* trigonal GaAlNP (P3m1), neutral P interstitial, biaxially strained by +0.8% in the (0001) plane, supercell of 32 atoms, pure-element chemical potentials: MACE-MPA-0 (machine-learned potential) E_form 2.08 eV
* trigonal ordered Cd0.25Zn0.75S0.5Se0.5 (P3m1), neutral vacant Zn site (next to 4 Se), relative to the pure elements, supercell of 32 atoms: MACE-MPA-0+D3(BJ) (machine-learned potential) E_form 2.72 eV